hexagonal Ti₄AuC₂As (112̄0) (space group P6̄m2, hexagonal), slab thickness = 7.7 Å by HSE06 hybrid DFT -> workfunction 3.87 eV
La3CuO6 (space group P2/m), (110) surface, 9.5 Å film by DFT-LDA -> electron affinity χ 4.72 eV
rhombohedral GaAl₆P₂As₅ (space group R3m, rhombohedral), neutral As-site vacancy (site 1 of 5), supercell size: 42 atoms by r2SCAN meta-GGA (remark: doubtful: the moment doesn't fit the electron count, so bands are partly filled on this k-mesh) -> net spin magnetisation per cell 0.875 μ_B, highest spin magnetic moment among all atomic sites 0.098 μ_B
RbBeI3 (space group C2/m), (001) surface, 18.0 Å film by HSE06 hybrid DFT -> calculated smallest valence-to-conduction band gap at the same k-point 5.003 eV
monoclinic Hg₂Zn₂S₃Se (space group Pm, monoclinic), neutral S-site vacancy (site 2 of 3), supercell size: 32 atoms by HSE06 hybrid DFT -> calculated largest Eg near the Fermi energy 1.610 eV, calculated E_LUMO − E_HOMO 1.610 eV
orthorhombic ordered Hf₀.₅Zr₀.₅Ge (110) (space group Pmc2₁, orthorhombic), slab thickness = 9.4 Å by DFT (PBEsol) -> calculated band gap 0.00 eV
Nb3Te (space group Pm-3n), Cl substituting for Te, 1 in 16 by DFT (PBEsol) -> DOS near EF (about ±0.4 eV) 0.534 states/eV per atom
Mg2PbMnO6 (space group R3), Ta substituting for Pb, 1 in 4 by HISS -> calculated largest Eg near the Fermi energy 2.342 eV, calculated E_LUMO − E_HOMO 0.000 eV, net spin magnetisation per cell 13 μ_B, highest spin magnetic moment among all atomic sites 3.135 μ_B